Calculated properties

PBEsol run on orthorhombic O3W [Pbcn], under uniaxial strain of +1.2% in the [001] direction (remark: doubtful) finished: hole mass (harmonic mean over directions) = 2.132 m_e